Calculated properties

| crystal | space group | case | method | result |
|---|---|---|---|---|
| ScTiIrNi | F-43m | (110) surface, 10.9 Å film | DFT (LDA) | workfunction 3.61 eV |
| intermetallic Cu4Al3 | R3m | Zn dopant on an Al site (Zn_Al) (site 3 of 3), 16.7% Zn | DFT-r2SCAN | D(E) averaged from about 0.4 eV below to about 0.4 eV above EF 0.268 states/eV per atom |
| intermetallic W2Mo | Cmmm | - | DFT-r2SCAN | D(E) averaged from about 0.4 eV below to about 0.4 eV above EF 0.459 states/eV per atom |
| hafnium selenide (Hf2Se3) | P21/m | (0 1 0)-oriented surface, 7.3 Å film | HISS | D(E) averaged from about 0.2 eV below to about 0.2 eV above EF 0.227 states/eV per atom |